Calculated properties

| compound | symmetry | system | functional | remark | result |
|---|---|---|---|---|---|
| YZr4N4 | I4/m | (001) surface, 9.1 Å film | r2SCAN meta-GGA | - | mean NN distance 2.207 Å; distance between the top and bottom atomic planes of the slab 6.994 Å; shortest interatomic distance 2.135 Å |
| SrGe₂O₅ | #2 | neutral Ge-site vacancy (V_Ge) (site 3 of 3), 48-atom supercell, referenced to the pure elements | r²SCAN+rVV10 | - | formation energy E_f 9.28 eV |
| AlMn₃Sc₂ | #166 | neutral Mn antisite on the Al site (Mn_Al), 24-atom supercell | r²SCAN+rVV10 | doubtful | mean density of states in a window of roughly ±0.4 eV centred on E_F 1.126 states/eV per atom; spin polarisation of the electronic states near the Fermi level -20.39 %; net spin magnetization integrated over the cell 20.97 μB; maximum atom-resolved spin moment 2.918 μB |
| PdNb (100) | #12 | 13.6 Å slab | r²SCAN+SOC | - | work function Φ 4.32 eV |
| AlIn₃ScN₅ | #44 | - | r2SCAN meta-GGA | - | unit-cell edge length a 3.437 Å; unit cell dimension b 3.439 Å; c lattice constant 24.11 Å; mass per unit volume 5.669 g/cm3; mean NN distance 2.080 Å; shortest interatomic distance 1.947 Å |
| YAsSe (010) | #62 | 7.7 Å slab | r2SCAN meta-GGA | - | E_vac − E_VBM 4.98 eV |
| ScCaB₄ (112̄0) | #191 | 6.3 Å slab | r2SCAN meta-GGA | - | surface energy σ 2.12 J/m² |
| Al₂AuBaGe (100) | #107 | 8.9 Å slab | DFT (PBEsol) | - | work function Φ 3.56 eV |
| Mo₃W₅ (110) | #123 | 11.1 Å slab | vdW-DF3-opt2 | - | work function Φ 4.90 eV |
| AgPtY₂ | #123 | - | HSE06 hybrid DFT | doubtful: it includes the strain energy of another functional's geometry | heat of formation -0.86 eV atom⁻¹ |
| Sn₂RhLa (001) | #63 | 4.6 Å slab | r²SCAN+SOC | doubtful: it includes the strain energy of another functional's geometry | surface energy σ 0.97 J/m² |
| Cs4SnPb3Br12 | I4/m | - | DFT (PBEsol) | - | electron band mass 0.20 m0 |
| V16SiC4 | C2/m | neutral V vacancy (site 2 of 6), 42-atom cell | r2SCAN meta-GGA | doubtful: a label or description may not fit the structure that was computed | mean outward NN displacement Δr around the defect -0.031 Å |
| HfSeH₂ | #166 | two-dimensional (2D) nanosheet, 3-layer | HSE06+D3 | - | E_vac − E_VBM 5.93 eV |
| Zn₂Ag₂LaSr₃ | #8 | - | HSE06 hybrid DFT | - | mean atomic volume 31.5 A^3/atom |
| Mg₂Ca₆O | #225 | - | MACE-MPA-0 (machine-learned potential) | - | Voigt–Reuss–Hill shear modulus 12.70 GPa; Young's modulus E in the Hill approximation 33.05 GPa; stiffness matrix element C11 34.56 GPa; stiffness matrix element C12 24.27 GPa; stiffness matrix element C44 22.87 GPa; ν_VRH 0.301 |
| Ag3Au3Sn4Sb4 | P-1 | - | r2SCAN meta-GGA | - | heat of formation 0.01 eV atom⁻¹ |
| RuAl2 | Fddd | Cl substituting for Ru, 1 in 8 | r2SCAN meta-GGA | doubtful: the moment doesn't fit the electron count, so bands are partly filled on this k-mesh | net spin magnetization integrated over the cell 0.710 μB; maximum atom-resolved spin moment 0.094 μB |
| Al₃NiSc₃Si₂ (101̄0) | #189 | 11.3 Å slab | HISS | - | work function Φ 3.41 eV |
| Ti2Co2NiSi4 | P-3m1 | - | DFT (PBEsol) | - | heat of formation -0.62 eV atom⁻¹ |
| Sn₄AuPt (101) | #123 | 15.2 Å slab | N12 | doubtful: it includes the strain energy of another functional's geometry | surface energy σ 0.47 J/m² |
| Ga₂GeSe | #122 | - | DFT (PBEsol) | - | Voigt–Reuss–Hill shear modulus 31.43 GPa; Young's modulus E in the Hill approximation 80.03 GPa; stiffness matrix element C11 86.09 GPa; stiffness matrix element C12 46.71 GPa; stiffness matrix element C13 43.50 GPa; stiffness matrix element C33 89.77 GPa |
| Pb₂SrTeSe₂ | #44 | - | r2SCAN meta-GGA | - | heat of formation -1.15 eV atom⁻¹ |
| LaYLu2O6 | Pmn21 | - | MACE-MPA-0 (machine-learned potential) | - | bulk modulus K 145 GPa |
| FeCdCs₄F₈ | #65 | - | PBE0 | doubtful: it includes the strain energy of another functional's geometry | excess enthalpy over a mechanical mixture of I4/mmm Cs₂CdF₄ and I4/mmm Cs₂FeF₄ -1.771 meV atom⁻¹ |
| AgCuCd₂Ti₈ | #25 | - | PET-OMat-S (machine-learned potential) | doubtful: it relaxed to a cell whose proportions differ from the given one's by over 8% | heat of formation -0.07 eV atom⁻¹ |
| BeCdZn2S4 | R3m | P substituting for S (next to 1 Be and 3 Zn), 1 in 16 | r2SCAN meta-GGA | - | substitution energy E_sub 2.67 eV |
| VSn2PtS7Te | Cm | - | r2SCAN meta-GGA | - | mean density of states in a window of roughly ±0.4 eV centred on E_F 0.349 states/eV per atom; spin polarisation of the electronic states near the Fermi level 42.49 %; maximum atom-resolved spin moment 1.631 μB; excess enthalpy over a mechanical mixture of R3m Sn₃PtS₇Te and R3m V₃PtS₇Te 37.53 meV atom⁻¹ |
| Pd₄Te (010) | #43 | 9.9 Å slab | mBEEF | - | mean density of states in a window of roughly ±0.2 eV centred on E_F 0.797 states/eV per atom |
| Ti₃MgC | #221 | neutral C-site vacancy (V_C), 40-atom supercell | OFR2 | - | mean density of states in a window of roughly ±0.4 eV centred on E_F 0.753 states/eV per atom |
| GaRh₅S₈ | #119 | neutral O interstitial (Oᵢ), 28-atom supercell, referenced to the pure elements | r2SCAN meta-GGA | - | formation energy E_f -0.91 eV |
| PdRhLaP₂ (100) | #129 | 6.3 Å slab | DFT-LDA | - | mean density of states in a window of roughly ±0.2 eV centred on E_F 0.630 states/eV per atom |